| crystal | symmetry | system | method | remark | result | measured |
|---|---|---|---|---|---|---|
| rhombohedral As₂CdCs₄ | R3̄m, #166 | - | HSE06 | - | mass density 3.834 g/cm^3; average nearest-neighbor distance 3.184 Å; a 6.380 Å; c-axis length 29.26 Å; mean radius of the first coordination shell around the cesium site 4.071 Å | - |
| monoclinic Cu₂S₃SeSnZn | Cc, #9 | - | r²SCAN | - | mass density 4.862 g/cm^3; average nearest-neighbor distance 2.318 Å; a 10.93 Å; b-axis length 7.810 Å; c-axis length 7.784 Å; β angle of the conventional unit cell 90.09 ° | - |
| Sc4TaCd5 | P4/mmm | - | r²SCAN | - | mass density 7.282 g/cm^3; average nearest-neighbor distance 3.003 Å; a 3.497 Å; c-axis length 17.21 Å; mean bond length between the Ta site and its 8 nearest neighbours 2.953 Å | - |
| monoclinic Hg₂SeTeTl₄ | P2/m, #10 | - | PBEsol | - | mass density 9.730 g/cm^3; average nearest-neighbor distance 3.105 Å; a 6.723 Å; b-axis length 4.720 Å; c-axis length 8.347 Å; β angle of the conventional unit cell 113.3 ° | - |
| cubic NbPt₂ | Fd3̄m, #227 | - | r²SCAN | - | mass density 16.18 g/cm^3; average nearest-neighbor distance 2.747 Å; a 7.347 Å; mean bond length between the Pt site and its 6 nearest neighbours 2.598 Å | - |
| orthorhombic In₂Rh₆SnTi₃ | Immm, #71 | - | r²SCAN | - | mass density 9.911 g/cm^3; average nearest-neighbor distance 2.726 Å; a 4.194 Å; b-axis length 7.051 Å; c-axis length 12.57 Å; mean bond length between the In site and its 12 nearest neighbours 2.818 Å | - |
| orthorhombic B₂Fe₃In₂ | Cmmm, #65 | ferromagnetic (100) planes stacked antiferromagnetically | PBEsol | - | mass density 8.494 g/cm^3; average nearest-neighbor distance 2.230 Å | - |
| hexagonal Ba₂KRbSb₂ | P6̄m2, #187 | - | r²SCAN | - | mass density 4.463 g/cm^3; average nearest-neighbor distance 3.578 Å; a 6.070 Å; c-axis length 14.99 Å; mean bond length between the Rb site and its 14 nearest neighbours 3.953 Å | - |
| tetragonal As₂GaNi₇ | I4/mmm, #139 | - | r²SCAN | - | mass density 8.485 g/cm^3; average nearest-neighbor distance 2.367 Å; a 3.635 Å; c-axis length 18.68 Å; mean bond length between the Ga site and its 12 nearest neighbours 2.523 Å | - |
| orthorhombic LaS₆Sc₃ | Imm2, #44 | - | r²SCAN | - | mass density 3.449 g/cm^3; average nearest-neighbor distance 2.559 Å; a 6.993 Å; b-axis length 9.701 Å; c-axis length 6.615 Å; mean bond length between the S site and its 3 nearest neighbours 2.576 Å | - |
| tetragonal CoNb₆ | I4/mmm, #139 | - | r²SCAN | - | mass density 8.688 g/cm^3; average nearest-neighbor distance 2.770 Å; a 3.249 Å; c-axis length 22.32 Å; mean bond length between the Co site and its 8 nearest neighbours 2.714 Å | - |
| tetragonal SnTe₃ | P4/nmm, #129 | initially P21/m | r2SCAN+rVV10 | - | mass density 6.580 g/cm^3; average nearest-neighbor distance 3.083 Å; a 4.407 Å; c-axis length 13.03 Å; min. NN distance for Sn 3.049 Å | - |
| Pb2ZnOsO6 | I4/m | - | r²SCAN | - | mass density 10.09 g/cm^3; average nearest-neighbor distance 2.077 Å; a 5.559 Å; c-axis length 8.161 Å; mean bond length between the Os site and its 6 nearest neighbours 1.938 Å | - |
| tetragonal Mn₅Mo₂ | I4/mmm, #139 | - | r²SCAN | doubtful | mass density 7.598 g/cm^3; average nearest-neighbor distance 2.632 Å; a 3.129 Å; c-axis length 20.83 Å; mean radius of the first coordination shell around the manganese site 2.763 Å | - |
| rhombohedral CuLaSSb | R3̄m, #166 | - | r²SCAN | - | mass density 5.830 g/cm^3; average nearest-neighbor distance 2.701 Å; a 4.537 Å; c-axis length 34.15 Å; mean bond length between the Cu site and its 4 nearest neighbours 2.634 Å | - |
| monoclinic LaNbO₆Sr₂ | C2/m, #12 | - | r²SCAN | - | mass density 5.499 g/cm^3; average nearest-neighbor distance 2.143 Å; a 10.20 Å; b-axis length 5.969 Å; c-axis length 6.021 Å; β angle of the conventional unit cell 124.1 ° | - |
| GaAlPAs | Cm | - | r²SCAN | - | mass density 3.904 g/cm^3; average nearest-neighbor distance 2.395 Å; a 17.15 Å; b-axis length 3.936 Å; c-axis length 7.871 Å; β angle of the conventional unit cell 103.3 ° | - |
| cubic NV | - | - | PBEsol | - | mass density 6.369 g/cm^3; average nearest-neighbor distance 2.038 Å; a 4.076 Å; mean bond length between the V site and its 6 nearest neighbours 2.038 Å | density = 6.102 g/cm³ (NaCl type, X-ray density), a = 4.1 Å (fcc) |
| tetragonal CuMoRu₄ | I422, #97 | - | r²SCAN | - | mass density 10.98 g/cm^3; average nearest-neighbor distance 2.428 Å; a 5.912 Å; c-axis length 4.879 Å; mean bond length between the Ru site and its 5 nearest neighbours 2.544 Å | - |
| tetragonal PbSe₈SrW₂ | I4̄, #82 | - | HSE06 | - | mass density 5.985 g/cm^3; average nearest-neighbor distance 2.449 Å; a 6.503 Å; c-axis length 16.98 Å; mean radius of the first coordination shell around the selenium site 2.313 Å | - |
| Sn2C9Si5 | R3m | - | r²SCAN | - | mass density 4.413 g/cm^3; average nearest-neighbor distance 1.807 Å; a 3.063 Å; c-axis length 67.49 Å; mean bond length between the C site and its 4 nearest neighbours 1.872 Å | - |
| trigonal Cu₄Nb₂Ti₃ | P3̄m1, #164 | - | r²SCAN | - | mass density 7.212 g/cm^3; average nearest-neighbor distance 2.574 Å; a 4.386 Å; c-axis length 8.065 Å; mean bond length between the Cu site and its 8 nearest neighbours 2.662 Å | - |
| triclinic C₇H₅NS₅ | P1̄, #2 | - | r2SCAN+D3(BJ) | - | mass density 1.776 g/cm^3; average nearest-neighbor distance 1.340 Å; a 4.000 Å; b-axis length 10.29 Å; c-axis length 12.06 Å; mean radius of the first coordination shell around the sulfur site 1.560 Å | - |
| hexagonal CrMoN₄Ru₂ | P6̄m2, #187 | - | r²SCAN | - | mass density 8.980 g/cm^3; average nearest-neighbor distance 2.080 Å; a 2.812 Å; c-axis length 10.97 Å; mean bond length between the Ru site and its 6 nearest neighbours 2.188 Å | - |